Calculations on 1,3-cyclohexadiene adsorbed on bare Cu(111) (associative (non-dissociative) adsorption at 1.14 nm⁻²) with r²SCAN+rVV10 yield a surface distortion energy of 0.18 eV, an E_def(adsorbate) of 0.67 eV, an interaction energy of the deformed adsorbate and surface of -1.85 eV and a nonlocal dispersion component of E_ads of -0.59 eV. Calculations on AlMe2Cl adsorbed on hydroxylated α-Al2O3(0001), with 5.1 terminal OH and 5.1 bridging OH per nm² (coverage 0.73 per nm², intact) with r²SCAN+rVV10 yield a surface distortion energy of 0.54 eV, an E_def(adsorbate) of 0.44 eV, an interaction energy of the deformed adsorbate and surface of -2.87 eV and a nonlocal dispersion component of E_ads of -0.34 eV. With r²SCAN+rVV10, we obtain for GaEt3 adsorbed on β-Si3N4(0001) with 6.0 OH and 6.0 NH per nm² (coverage 0.67 per nm², intact) (remark: the surface is metastable, as it has a lower form) a surface distortion energy of 0.11 eV, an E_def(adsorbate) of 0.11 eV, an interaction energy of the deformed adsorbate and surface of -1.16 eV and a nonlocal dispersion component of E_ads of -0.53 eV. Calculations on CF₂ on low-cristobalite SiO₂(101) with OSiMe3 and OH densities of 2.4 and 2.4 per nm², respectively (associative (non-dissociative) adsorption at 0.61 nm⁻²) with r²SCAN+rVV10 (remark: one of several forms of this termination; at best metastable, as a reacted form is lower in r2SCAN+rVV10) yield a surface distortion energy of 0.10 eV, an E_def(adsorbate) of 0.01 eV, an interaction energy of the deformed adsorbate and surface of -0.53 eV, a nonlocal dispersion component of E_ads of -0.19 eV, a zero-point energy change upon adsorption (ΔZPE) of 0.04 eV and a harmonic wavenumber of the highest-frequency adsorbate mode of 1253 cm-1. Calculations on ZnMe2 adsorbed on Si(100)-(2×1), with one OH and one H on each dimer, and every OH on the same side of the row (associative (non-dissociative) adsorption at 0.85 nm⁻²) with r²SCAN+rVV10 yield a surface distortion energy of 0.12 eV, an E_def(adsorbate) of 0.05 eV, an interaction energy of the deformed adsorbate and surface of -0.73 eV and a nonlocal dispersion component of E_ads of -0.27 eV. With r²SCAN+rVV10, we obtain for Mo(C₆H₆)₂ adsorbed on the clean RuO₂(110) surface (associative (non-dissociative) adsorption at 0.85 nm⁻²) (remark: partly dissociated, with a bond stretched by over 18%; the slab's magnetism is unchecked; the slab's magnetism is probably much exaggerated; at best metastable, as a reacted form is lower in r2SCAN+rVV10) a surface distortion energy of 1.06 eV, an E_def(adsorbate) of 5.96 eV, an interaction energy of the deformed adsorbate and surface of -9.02 eV and a nonlocal dispersion component of E_ads of -0.95 eV. With r²SCAN+rVV10, we obtain for ZrCl₄ adsorbed on fluorinated bixbyite Y₂O₃(111) with 3.1 bridging F per nm² (associative (non-dissociative) adsorption at 0.52 nm⁻²) (remark: partly dissociated, with a bond stretched by over 18%; at best metastable, as a reacted form is lower in r2SCAN+rVV10) a surface distortion energy of 2.70 eV, an E_def(adsorbate) of 3.55 eV, an interaction energy of the deformed adsorbate and surface of -9.50 eV, a nonlocal dispersion component of E_ads of -0.58 eV, a zero-point energy change upon adsorption (ΔZPE) of 0.03 eV and a harmonic wavenumber of the highest-frequency adsorbate mode of 385 cm-1. With r²SCAN+rVV10, we obtain for atomic N adsorbed on bare monoclinic HfO₂(001) (coverage of 0.95 nm⁻²) (remark: the surface is metastable, as it has a lower form; a bond of the surface opens) a surface distortion energy of 1.35 eV, an interaction energy of the deformed adsorbate and surface of -3.89 eV, a nonlocal dispersion component of E_ads of -0.13 eV, a zero-point energy change upon adsorption (ΔZPE) of 0.09 eV and a harmonic wavenumber of the highest-frequency adsorbate mode of 1071 cm-1. Calculations on imidazole adsorbed on bare Cu2O(111) (associative (non-dissociative) adsorption at 0.81 nm⁻²) with r²SCAN+rVV10 yield a surface distortion energy of 0.47 eV, an E_def(adsorbate) of 0.06 eV, an interaction energy of the deformed adsorbate and surface of -2.46 eV and a nonlocal dispersion component of E_ads of -0.28 eV. Calculations on atomic N adsorbed on hydroxylated anatase TiO2(001), with 4.7 terminal OH per nm² (coverage of 0.78 nm⁻²) with r²SCAN+rVV10 (remark: the real surface's reconstruction is left out; at best metastable, as a reacted form is lower in r2SCAN+rVV10; a bond of the surface opens) yield a surface distortion energy of 4.80 eV, an interaction energy of the deformed adsorbate and surface of -6.19 eV, a nonlocal dispersion component of E_ads of -0.11 eV, a zero-point energy change upon adsorption (ΔZPE) of 0.11 eV and a harmonic wavenumber of the highest-frequency adsorbate mode of 1342 cm-1. Calculations on AlMe2Cl adsorbed on hydroxylated hexagonal La2O3(0001), with 10.0 OH per nm² (associative (non-dissociative) adsorption at 0.83 nm⁻²) with r²SCAN+rVV10 (remark: one of several forms of this termination; the surface is metastable, as it has a lower form) yield a surface distortion energy of 0.74 eV, an E_def(adsorbate) of 0.77 eV, an interaction energy of the deformed adsorbate and surface of -4.33 eV and a nonlocal dispersion component of E_ads of -0.34 eV. With r²SCAN+rVV10, we obtain for 2,2,6,6-tetramethyl-3,5-heptanedione (enol) adsorbed on hydroxylated monoclinic ZrO2(-111), with 4.5 bridging OH per nm² (associative (non-dissociative) adsorption at 0.56 nm⁻²) (remark: at best metastable, as a reacted form is lower in r2SCAN+rVV10) a surface distortion energy of 0.23 eV, an E_def(adsorbate) of 0.12 eV, an interaction energy of the deformed adsorbate and surface of -1.73 eV and a nonlocal dispersion component of E_ads of -0.71 eV. Calculations on trimethyl(pyrrolidino)silane adsorbed on Co(0001), with a full layer of H in fcc hollows (associative (non-dissociative) adsorption at 1.19 nm⁻²) with r²SCAN+rVV10 yield a surface distortion energy of 0.01 eV, an E_def(adsorbate) of 0.03 eV, an interaction energy of the deformed adsorbate and surface of -0.73 eV and a nonlocal dispersion component of E_ads of -0.59 eV. Calculations on MeSO3H adsorbed on bare α-MoO3(010) (associative (non-dissociative) adsorption at 0.77 nm⁻²) with r²SCAN+rVV10 yield a surface distortion energy of 0.08 eV, an E_def(adsorbate) of 0.02 eV, an interaction energy of the deformed adsorbate and surface of -0.71 eV and a nonlocal dispersion component of E_ads of -0.28 eV. With r²SCAN+rVV10, we obtain for CF₂ on the Ge(100)-(2×1):Cl surface, one Cl on every dimer atom (associative (non-dissociative) adsorption at 0.78 nm⁻²) (remark: distant slab atoms move, so it may depend on the cell's size; at best metastable, as a reacted form is lower in r2SCAN+rVV10; a bond of the surface opens) a surface distortion energy of 2.43 eV, an E_def(adsorbate) of 0.18 eV, an interaction energy of the deformed adsorbate and surface of -3.25 eV, a nonlocal dispersion component of E_ads of -0.20 eV, a zero-point energy change upon adsorption (ΔZPE) of 0.08 eV and a harmonic wavenumber of the highest-frequency adsorbate mode of 1023 cm-1. Calculations on O₂ on 1 ML OH-capped 4H-SiC(0001) (one OH atop each top Si) (associative (non-dissociative) adsorption at 1.02 nm⁻²) with r²SCAN+rVV10 (remark: an idealized termination) yield a surface distortion energy of 0.00 eV, an E_def(adsorbate) of 0.00 eV, an interaction energy of the deformed adsorbate and surface of -0.13 eV, a nonlocal dispersion component of E_ads of -0.08 eV, a zero-point energy change upon adsorption (ΔZPE) of 0.02 eV and a harmonic wavenumber of the highest-frequency adsorbate mode of 1626 cm-1. With r²SCAN+rVV10, we obtain for HF on an otherwise clean Ru(101̄0) surface (associative (non-dissociative) adsorption at 1.09 nm⁻²) a surface distortion energy of 0.01 eV, an E_def(adsorbate) of 0.03 eV, an interaction energy of the deformed adsorbate and surface of -0.52 eV, a nonlocal dispersion component of E_ads of -0.11 eV, a zero-point energy change upon adsorption (ΔZPE) of 0.03 eV and a harmonic wavenumber of the highest-frequency adsorbate mode of 3462 cm-1. Calculations on CH₃F adsorbed on the clean RuAl(110) surface (associative (non-dissociative) adsorption at 1.00 nm⁻²) with r²SCAN+rVV10 yield a surface distortion energy of 0.02 eV, an E_def(adsorbate) of 0.01 eV, an interaction energy of the deformed adsorbate and surface of -0.42 eV, a nonlocal dispersion component of E_ads of -0.16 eV, a zero-point energy change upon adsorption (ΔZPE) of 0.03 eV and a harmonic wavenumber of the highest-frequency adsorbate mode of 3141 cm-1. With r²SCAN+rVV10, we obtain for AlCl3 adsorbed on bare zinc-blende ZnS(110) (associative (non-dissociative) adsorption at 0.82 nm⁻²) a surface distortion energy of 0.52 eV, an E_def(adsorbate) of 0.82 eV, an interaction energy of the deformed adsorbate and surface of -3.36 eV, a nonlocal dispersion component of E_ads of -0.36 eV, a zero-point energy change upon adsorption (ΔZPE) of 0.03 eV and a harmonic wavenumber of the highest-frequency adsorbate mode of 557 cm-1. Calculations on HfCp2Cl2 adsorbed on bare TiN(100) (associative (non-dissociative) adsorption at 0.86 nm⁻²) with r²SCAN+rVV10 (remark: the program warned about an electronic state) yield a surface distortion energy of 0.15 eV, an E_def(adsorbate) of 0.15 eV, an interaction energy of the deformed adsorbate and surface of -1.56 eV and a nonlocal dispersion component of E_ads of -0.64 eV. Calculations on AlCl₃ on 2×1-reconstructed Si₀.₅Ge₀.₅(100) with both atoms of each dimer capped by one Cl (associative (non-dissociative) adsorption at 0.82 nm⁻²) with r²SCAN+rVV10 (remark: one random arrangement of the alloy) yield a surface distortion energy of 0.33 eV, an E_def(adsorbate) of 0.26 eV, an interaction energy of the deformed adsorbate and surface of -1.21 eV, a nonlocal dispersion component of E_ads of -0.34 eV, a zero-point energy change upon adsorption (ΔZPE) of 0.02 eV and a harmonic wavenumber of the highest-frequency adsorbate mode of 588 cm-1. With r²SCAN+rVV10, we obtain for BuOH adsorbed on W(110), with half a layer of O in threefold hollows (2×1) (associative (non-dissociative) adsorption at 0.88 nm⁻²) a surface distortion energy of 0.24 eV, an E_def(adsorbate) of 0.06 eV, an interaction energy of the deformed adsorbate and surface of -1.50 eV and a nonlocal dispersion component of E_ads of -0.46 eV. With r²SCAN+rVV10, we obtain for CHF₃ on the fluorinated β-Ga₂O₃(010) surface carrying 2.9 terminal and 8.7 bridging F atoms per nm² (associative (non-dissociative) adsorption at 0.73 nm⁻²) (remark: the surface is metastable, as it has a lower form) a surface distortion energy of 0.09 eV, an E_def(adsorbate) of 0.07 eV, an interaction energy of the deformed adsorbate and surface of -0.82 eV, a nonlocal dispersion component of E_ads of -0.23 eV, a zero-point energy change upon adsorption (ΔZPE) of 0.03 eV and a harmonic wavenumber of the highest-frequency adsorbate mode of 3162 cm-1. With r²SCAN+rVV10, we obtain for pyridine adsorbed on bare θ-TaN(0001), ending in Ta (associative (non-dissociative) adsorption at 1.12 nm⁻²) (remark: the surface is metastable, as it has a lower form) a surface distortion energy of 0.41 eV, an E_def(adsorbate) of 7.92 eV, an interaction energy of the deformed adsorbate and surface of -13.00 eV and a nonlocal dispersion component of E_ads of -0.75 eV. Calculations on MoCl5 adsorbed on bare Ir(111) (coverage 0.98 per nm², intact) with r²SCAN+rVV10 yield a surface distortion energy of 0.38 eV, an E_def(adsorbate) of 2.89 eV, an interaction energy of the deformed adsorbate and surface of -7.42 eV, a nonlocal dispersion component of E_ads of -1.00 eV, a zero-point energy change upon adsorption (ΔZPE) of 0.03 eV and a harmonic wavenumber of the highest-frequency adsorbate mode of 365 cm-1. Calculations on SiH4 adsorbed on AlN(0001), with three F for every four top Al atoms (coverage 1.00 per nm², intact) with r²SCAN+rVV10 (remark: the slab has an unscreened polarization field; a bond of the surface opens) yield a surface distortion energy of 0.51 eV, an E_def(adsorbate) of 0.12 eV, an interaction energy of the deformed adsorbate and surface of -1.47 eV, a nonlocal dispersion component of E_ads of -0.15 eV, a zero-point energy change upon adsorption (ΔZPE) of 0.07 eV and a harmonic wavenumber of the highest-frequency adsorbate mode of 2328 cm-1.